First-principles data

transition-state theory on r2SCAN+rVV10 run on clean W(110), (cyclopentadienyl)tris(dimethylamido)hafnium adsorbed on a full inhibitor layer of 3-hexyne (bound by hexyne → C6H9* + ½ H2; 3.4 per nm²), less one molecule per cell,, 1.48 nm² supercell (remark: not checked against measurements; with estimated vibrations) finished: Ea(molecular desorption, 250 °C) in the Arrhenius rate law = 1.50 eV, log10 A (s⁻¹), molecular desorption, 250 °C = 24.0, lg(k_des/s⁻¹), molecular desorption, T = 150 °C = 6.2, lg(k_des/s⁻¹), molecular desorption, T = 250 °C = 9.6, lg(k_des/s⁻¹), molecular desorption, T = 350 °C = 11.9
transition-state theory on optB88-vdW//r2SCAN+rVV10 run on amorphous HfO2 with 6.7 OH per 100 Å² of surface, methoxo(methyl)bis(methylcyclopentadienyl)hafnium adsorbed on a full inhibitor layer of bis(dimethylamino)dimethylsilane (bound by SiMe2(NMe2)2 + H* → SiC4H12N* + C2H7N; 1.7 per nm²), less one molecule per cell,, 1.19 nm² supercell (remark: not checked against measurements; one patch of a glass that a learned potential made; with estimated vibrations) finished: Ea(molecular desorption, 250 °C) in the Arrhenius rate law = 1.59 eV, lg(k_des/s⁻¹), molecular desorption, T = 150 °C = -0.2, lg(k_des/s⁻¹), molecular desorption, T = 250 °C = 3.4, lg(k_des/s⁻¹), molecular desorption, T = 350 °C = 5.9
transition-state theory on optB88-vdW//r2SCAN+rVV10 run on amorphous TiO2 with 4.1 OH per 100 Å² of surface, HfCl4 adsorbed on a full inhibitor layer of aniline (bound by aniline + OH* → C6H6N* + H2O; 2.7 per nm²), less one molecule per cell,, 1.46 nm² supercell (remark: not checked against measurements; one patch of a glass that a learned potential made; with estimated vibrations) finished: Ea(molecular desorption, 250 °C) in the Arrhenius rate law = 2.39 eV, lg(k_des/s⁻¹), molecular desorption, T = 150 °C = -10.6, lg(k_des/s⁻¹), molecular desorption, T = 250 °C = -5.2, lg(k_des/s⁻¹), molecular desorption, T = 350 °C = -1.5
transition-state theory on optB88-vdW//r2SCAN+rVV10 run on bare Ru(0001), bis(cyclopentadienyl)ruthenium adsorbed on a full inhibitor layer of bis(dimethylamino)dimethylsilane (bound by SiMe2(NMe2)2 → SiC6H17N2* + ½ H2; 1.9 per nm²), less one molecule per cell,, 1.57 nm² cell (remark: not checked against measurements; it binds more strongly between the inhibitors; rates may be too high at low temperature; with estimated vibrations) finished: Ea(molecular desorption, 250 °C) in the Arrhenius rate law = 1.05 eV, lg(k_des/s⁻¹), molecular desorption, T = 150 °C = 3.8, lg(k_des/s⁻¹), molecular desorption, T = 250 °C = 6.2, lg(k_des/s⁻¹), molecular desorption, T = 350 °C = 7.8
transition-state theory on r2SCAN+rVV10 run on clean p(2×2)-reconstructed Si(100) surface with asymmetric dimers, methylsilane adsorbed, 1.18 nm² supercell finished: Ea(molecular desorption, 250 °C) in the Arrhenius rate law = 0.52 eV, log10 A (s⁻¹), molecular desorption, 250 °C = 15.6, lg(k_des/s⁻¹), molecular desorption, T = 150 °C = 9.5, lg(k_des/s⁻¹), molecular desorption, T = 250 °C = 10.7, lg(k_des/s⁻¹), molecular desorption, T = 350 °C = 11.4, lg(k_des/s⁻¹), molecular desorption, T = 450 °C = 12.0
transition-state theory on r2SCAN+rVV10 run on bare TiN(100), MoF6 adsorbed on a full inhibitor layer of bis(dimethylamino)dimethylsilane (bound by SiMe2(NMe2)2 → SiC4H12N* + C2H6N*; 1.1 per nm²), less one molecule per cell,, 1.78 nm² cell (remark: not checked against measurements; with estimated vibrations) finished: Ea(molecular desorption, 400 °C) in the Arrhenius rate law = 5.79 eV, log10 A (s⁻¹), molecular desorption, 400 °C = 17.8, lg(k_des/s⁻¹), molecular desorption, T = 250 °C = -38.0, lg(k_des/s⁻¹), molecular desorption, T = 400 °C = -25.5, lg(k_des/s⁻¹), molecular desorption, T = 550 °C = -17.7
transition-state theory on rev-vdW-DF2//r2SCAN+rVV10 run on amorphous SiO2 with 4.1 OH per nm², bis(ethylcyclopentadienyl)ruthenium adsorbed on a full inhibitor layer of pivalic acid (bound by tBuCOOH + OH* → C5H9O2* + H2O; 2.8 per nm²), less one molecule per cell,, 1.45 nm² cell (remark: not checked against measurements; one patch of a glass that a learned potential made; the slab has a lower form; with estimated vibrations) finished: Ea(molecular desorption, 250 °C) in the Arrhenius rate law = 0.78 eV, lg(k_des/s⁻¹), molecular desorption, T = 150 °C = 8.9, lg(k_des/s⁻¹), molecular desorption, T = 250 °C = 10.7, lg(k_des/s⁻¹), molecular desorption, T = 350 °C = 11.9
transition-state theory on ωB97M-V//r2SCAN+rVV10 run on amorphous Ta2O5 with 4.7 OH per nm², H2O adsorbed on a full inhibitor layer of butanethiol (bound by BuSH + OH* → C4H9S* + H2O; 3.1 per nm²), 1.27 nm² cell (remark: r2SCAN+rVV10 missed its lab check on layers' densities and losses; one patch of a glass that a learned potential made; the slab has a lower form) finished: Ea(molecular desorption, 250 °C) in the Arrhenius rate law = 0.80 eV, lg(k_des/s⁻¹), molecular desorption, T = 150 °C = 7.1, lg(k_des/s⁻¹), molecular desorption, T = 250 °C = 9.0, lg(k_des/s⁻¹), molecular desorption, T = 350 °C = 10.2, lg(k_des/s⁻¹), molecular desorption, T = 450 °C = 11.1